Q: What does r2SCAN+rVV10 give for N adsorbed on clean Al(110), coverage 17.8 nm⁻² (0.90 nm² cell) (remark: a rebuilt layer, which a real surface needn't reach; from a provisional projection)?
A: The mean N-Al ICOHP (added N bonded to 4 Al, with at least one of those over 0.6 Å above it) is -5.33 eV and the mean N-Al bond order ICOBI (added N bonded to 4 Al, with at least one of those over 0.6 Å above it) is 0.59.